Q: What does rev-vdW-DF2 give for pseudomorphic Re on bare WC(0001), ending in W (remark: the same calculation in r2SCAN+rVV10 missed its lab check on wetting; a layer relaxed to another structure in this method)?
A: The energy per atom to add monolayer 1 from the unstrained bulk metal (negative if it wets) is 0.41 eV, the energy per atom to add monolayer 2 from the unstrained bulk metal is -0.29 eV, the change in surface energy from the first monolayer, against the bulk metal is 0.90 J/m² and the binding energy per atom of the first monolayer against free atoms (positive if bound) is 7.67 eV.

Q: What does r²SCAN-D4/SMD//B3LYP-D4 give for Si–O bond cleavage in Si(OH)3-OSi(OSiH3)3 (a cluster model of SiO2) by HF in aqueous solution (3 further explicit waters, etchant at 1 mol/L, associative path) (remark: this method missed its lab check)?
A: The Gibbs energy barrier at 25 °C (largest rise from the reactants or any minimum reached first) is 53.3 kJ/mol and the log10 of the Eyring rate per bond in s⁻¹ (25 °C, 1 mol/L of etchant) is 3.5.

Q: What does PW6B95-D3(BJ)//ωB97X-D3(BJ) give for the reactant complex of the gas-phase insertion AlH(CH3)2 + SiF2 → AlH(SiF2CH3)(CH3) (singlet) (remark: not checked against measurements)?
A: The enthalpy at 298 K relative to the separated reactants is -102.5 kJ/mol.

Task: estimate the ωB97M-V/SMD//B3LYP-D4 result for aqueous SiH(OH)-SiH2 in the ring SiH(OH)(SiH2)3 (before any attack on the bond shown by the dash).
Answer: Si-Si Wiberg bond order (bond to the leaving group) 0.94, intrinsic atomic orbital charge on the central Si 0.72 e, intrinsic atomic orbital charge on the leaving Si 0.16 e, HOMO energy -8.789 eV and LUMO energy (may be a diffuse state) 0.401 eV

Q: What does r²SCAN + Boltzmann transport with a constant mean free path give for TaNiGe (space group #62) (r2SCAN structure, axes b < a < c) (remark: this method missed its lab check)?
A: The apparent carrier density from the size of the mean Hall coefficient at 295 K is 2.53 ×10²² cm⁻³ and the Hall mobility at 295 K per nm of mean free path is 1.28 cm²/(V s).

Q: What does HSE06 on r²SCAN geometries give for an In atom (neighbours O at 2.09, 2.10, 2.13 and 2.18 Å; nearest metal In at 3.04 Å; 2.18 Å from the defect) at an O vacancy (charge +1; the missing O was bonded to 4 In; nearest metals In at 2.2 Å, In at 2.3 Å, In at 2.5 Å, In at 2.5 Å and Ga at 3.5 Å) in amorphous InGaZnO4 of low density (5.53 g/cm³) (remark: not checked against measurements; a learned potential made the glass; this method's Ga and In couplings were 30 to 70% too small in two measured radicals; the isotropic part lacks core polarization; this form is never the stable one in HSE06)?
A: The isotropic ¹¹⁵In hyperfine coupling is 1895 MHz, the principal ¹¹⁵In hyperfine value (smallest in size) is 1849 MHz, the principal ¹¹⁵In hyperfine value (middle in size) is 1855 MHz and the principal ¹¹⁵In hyperfine value (largest in size) is 1980 MHz.

Q: What does r²SCAN+rVV10 give for the reaction RuCpEt(CO)2 → RuC9H10O2* (in which the surface's Si-N bond parts; RuCpEt(CO)2 = dicarbonyl(cyclopentadienyl)(ethyl)ruthenium) on NH2/NH-terminated amorphous Si3N4 (4.3 NH2/nm², 4.3 NH/nm²) (1.16 nm² cell) (remark: this method missed its lab check on barriers; its edge-sharing tetrahedra may be unusually reactive; one patch of a glass that a learned potential made; the slab has a lower form)?
A: The activation barrier (from the adsorbed state) is 1.17 eV and the transition-state energy (relative to the separated reactants) is 0.36 eV.

Task: estimate the PBE0-D3(BJ)//ωB97X-D3(BJ) result for gaseous Co(CO)4⁺ (triplet, cation of: tetracarbonylcobalt) (remark: a ground state's spin is unsure).
Answer: electronic energy of the singlet relative to the triplet 0.28 eV

Q: What does ωB97M-V//r²SCAN+rVV10 give for the reaction O-H* + Hf(NEtMe)4 → O-Hf(NEtMe)3* + HNEtMe (first ligand exchange) on SiO2(101) surface (α-cristobalite) bearing 4.9 OH/nm² as single silanols (1.63 nm² cell) (remark: not checked against measurements; other bonds change too)?
A: The reaction energy (from the separated reactants to the separated products) is -2.80 eV, the reaction energy (from the separated reactants to the adsorbed products, before desorption) is -3.04 eV and the desorption energy of the gaseous product is 0.24 eV.

Task: estimate the ωB97M-V//ωB97X-D3(BJ) result for the gas-phase dissociative ionization e⁻ + Si(SH)3 → Si(SH)2⁺ + SH + 2 e⁻ (remark: not checked against measurements).
Answer: thermochemical threshold energy at 0 K 10.53 eV

Q: What does LDA give for polar orthorhombic (Pca21) Hf0.5Zr0.5O2 with Mg on 3.12% of the cation sites and compensating vacancies on 1.56% of the O sites ((001) film at -1% biaxial strain, one quasi-random Zr16Hf15MgO63 cell, uniform polarization reversal through the tetragonal structure) (remark: the same calculation in r2SCAN+rVV10 missed its lab check; real films switch at far lower fields)?
A: The intrinsic coercive field from the path's steepest slope (forward) is 10.5 MV/cm and the intrinsic coercive field from the path's steepest slope (backward) is 9.7 MV/cm.

Q: What does harmonic transition-state theory on r²SCAN+rVV10//rev-vdW-DF2 give for Al(C2H5)_ads + H_ads → Al_ads + C2H6_ads on aluminum-terminated Al3Ta(110) (remark: the same calculation in rev-vdW-DF2 missed its lab check on barriers; a lower minimum lies just before the saddle)?
A: The log10 of the forward rate constant in s⁻¹ (200 °C, per site at unit coverages) is -1.5, the log10 of the forward rate constant in s⁻¹ (300 °C, per site at unit coverages) is 1.0 and the log10 of the forward rate constant in s⁻¹ (400 °C, per site at unit coverages) is 2.8.

Q: What does LC-ωPBE give for germanium dangling bond with two Ge neighbors and one O neighbor, near the interface between Ge(001) and Al2O3 (0.3 Å into the Ge from interface 2, the lower (001) face of Ge against Al2O3, total charge 0, reaction: Ge• + HF → Ge-F + H) (remark: one path at one site in one model; the released atom ends up bonded, not free; not checked against measurements)?
A: The reverse barrier is 0.12 eV.

Task: estimate the transition-state theory on r²SCAN+rVV10 result for the reaction [C6H5N]H* + Hf(NO3)4 → [C6H5N]Hf(NO3)3* + HNO3 at a full inhibitor layer of aniline (bound by aniline → C6H6N* + ½ H2; 5.4 per nm²) on clean copper (111) surface (1.48 nm² cell, gas at 10 Pa) (remark: not checked against measurements; a lower path may exist; from a constrained structure, not a true saddle; with estimated vibrations).
Answer: log10 of the prefactor of the reaction from the adsorbed state in s⁻¹ (250 °C) 13.0 and log10 of the rate constant of the reaction from the adsorbed state in s⁻¹ (250 °C) -60.7

Q: What does B3LYP-D4/C-PCM with 12 explicit outer waters give for C7H5O3⁻ in aqueous solution (singlet, protonated at phenolic O; ligand, in any protonation state: salicylate)?
A: The mean number of hydrogen bonds donated to the outer waters is 0.0 and the mean number of hydrogen bonds accepted from the outer waters is 5.

Task: estimate the r²SCAN result for the oxygen interstitial complexed with the oxygen interstitial (O_i–O_i) in diamond-cubic germanium (at the measured lattice, charge 0, Cs symmetry).
Answer: mean distance from O to 2 Ge neighbours (for the other of the defect's two O, 64-site cell, one k-point) 1.791 Å, mean distance from O to 2 Ge neighbours (for one of the defect's two O, 64-site cell, one k-point) 1.789 Å and net spin moment 0 μB